Simulation summary

At the HSE06 level, neutral V_Ga (next to 3 As and 1 P) in ordered In0.25Ga0.75P0.5As0.5 (space group #156) (simulation box of 32 atoms) (remark: doubtful: a hybrid seldom loses a moment, so this one has probably kept a false state from its start) shows a calculated largest gap near EF of 0.951 eV, a calculated energy gap between occupied and unoccupied states of 0.000 eV, a net spin magnetic moment per cell of 0.000 μB and a maximum site-projected spin moment of 0.000 μB.